Compound & Space group & Case & Method & Result \\
\hline
cubic BAs & F-43m & Mg on B's site, charge -1 & PBEsol & shortest Mg–As distance around Mg (×4) 2.34 Å; Mg–As bond-stretching force constant (4 nearest As neighbours) 10.8 eV/Å² \\
zinc-blende AlAs & F-43m & interstitial Mg, charge +2 & HSE06 & shortest Mg–As distance around Mg (×4) 2.52 Å; Mg–As bond-stretching force constant (4 nearest As neighbours) 4.6 eV/Å²; shortest Mg–Al distance around Mg (×6) 2.96 Å; Mg–Al bond-stretching force constant (6 nearest Al neighbours) 2.0 eV/Å² \\